First-principles data

formula  symmetry  system  theory  result
Sr3Bi2O  #63  -  r2SCAN+rVV10  cell volume per atom 30.6 Å³ per atom
CsAgTe  Cmcm  -  r2SCAN+rVV10  E_f -0.69 eV per atom
Li2GeSe3  #36  -  r2SCAN+rVV10  E_f -0.89 eV per atom
ZnTa2O6  #162  -  DFT-r2SCAN  E_f -2.74 eV per atom
Ba2SnS4  #62  -  DFT-r2SCAN  magnetization M 0.00 μB per atom
Y4MnS7  Cm  -  DFT-HSE06  calculated lowest direct bandgap 2.03 eV; calculated E_g (with SOC) 1.82 eV
PtAg2  #63  -  r2SCAN+rVV10  bulk modulus K 157 GPa
CsNb2O4  #25  compare: mixture  LDA against the same mixture relaxed again  ΔE_LDA vs. competing-phase mixture -42 meV atom⁻¹